Calculated properties

Crystal, Symmetry, System, measured, Theory, Remark, Result
AlGa₂BAs₄, P4̄2m, -, -, PET-OMAD-S (machine-learned potential), -, volume 20.2 Å³/atom
SnNiO₃, R3c, -, -, LDA, not the ground state, largest spin moment on one atom 1.515 μB
BiTl₃Se₄, I4/mmm, -, -, PET-MAD-S 1.6 (machine-learned potential), -, formation energy -0.40 eV/atom
MoHfS₂Te₂, P3m1, -, -, r²SCAN+rVV10, -, lowest optical phonon at the zone centre (negative if imaginary) 21.37 cm⁻¹
In₂Ba₃O₆, I4/mmm, under +1.5% shear between [110] and [001], -, LDA, -, calculated smallest direct gap 1.465 eV
ZrLi₂K₂Se₄, C2/m, -, -, r²SCAN, -, lowest optical phonon at the zone centre (negative if imaginary) 61.74 cm⁻¹
TiO₂(B), -, -, "TiO2 (anatase, I41/amd): smallest direct gap 3.5 eV", HSE, -, calculated smallest direct gap 4.549 eV
Ag5Zn, Pmmm, -, -, GGA-PBEsol, without LO-TO splitting, highest zone-center phonon frequency 176 cm-1
CsBa2O6At, R-3, -, -, BEEF-vdW, -, hole mass (harmonic mean over directions) 2.199 m_e
Pt₄AsP₆N, P1, -, -, LAK, doubtful: it includes the strain energy of another functional's geometry, formation energy -0.50 eV/atom
AlCsH₂, Cmcm, -, -, TASK, -, mean electron effective mass 0.29 m_e
Bi₃O₄Br, P4/mmm, -, -, HSE, doubtful, hole mass (harmonic mean over directions) 2.203 m_e